Simulation summary

Q: What does DFT-r2SCAN give for TaCsN2 in I-42d?
A: The valence-band separation Ev1 − Ev2 is 0.00 eV.

Task: estimate the DFT-r2SCAN result for Mn2BaPN in Cmcm.
Answer: nitrogen 2p occupation number per atom 4.5 and DOS-weighted average of E − E_VBM over occupied N 2p states -3.73 eV

Q: What does DFT-r2SCAN give for BiGaY4 in C2/c?
A: The atomic volume is 28.8 Å^3/atom.

Q: What does r2SCAN+U give for MnNi2Ac3O9 in P-3m1?
A: The absolute local spin moment on Ni including SOC is 1.44 μB, the absolute local spin moment on Mn including SOC is 2.81 μB and the net spin moment with SOC is 6.00 μB per formula unit.

Task: estimate the DFT-r2SCAN result for Ag7Mg12Ba2 in P-6.
Answer: ⟨V_Bader⟩(Ba) 30.0 Å³, ⟨V_Bader⟩(Mg) 9.3 Å³ and ⟨V_Bader⟩(Ag) 44.6 Å³

Q: What does DFT-r2SCAN give for YSc2InC in P4/mmm?
A: The calculated energy gap is 0.00 eV.

Task: estimate the DFT-r2SCAN result for AgSrO2 in P4/mmm.
Answer: bare Drude plasma energy 4.53 eV, lowest of the three principal unscreened plasma energies 0.69 eV, energy of the lowest plasmon mode 2.32 eV, onset of interband transitions 2.16 eV, photon-energy span of the clear window above the plasmon 0.00 eV and plasmonic quality factor −ε1/ε2 at 633 nm 0.33

Q: What does DFT-r2SCAN give for Pt9ScSb2 in P4/mmm?
A: The L* (CIELAB colour) is 81, the redness (a*) is -3, the CIELAB b* (+ yellow, − blue) is -1 and the chroma in the CIE L*a*b* colour space is 3.

Q: What does DFT-r2SCAN give for Cs3Re4O16P3 in P-43m?
A: The magnetic polarization J is 0.051 T.

Task: estimate the DFT-r2SCAN result for Cu5PdNi6 in Immm.
Answer: PDOS(EF) of nickel 3d orbitals per eV per atom of Ni 1.40, PDOS(EF) of palladium 4d orbitals per eV per atom of Pd 0.59 and PDOS(EF) of copper 3d orbitals per eV per atom of Cu 0.25

Q: What does DFT-r2SCAN give for CrCo3N4 in I-42m?
A: The L* (CIELAB colour) is 79, the redness (a*) is -2, the CIELAB b* (+ yellow, − blue) is 1 and the chroma in the CIE L*a*b* colour space is 2.

Task: estimate the DFT-r2SCAN result for ZnLu2O4 in Fd-3m.
Answer: calculated direct band gap 2.84 eV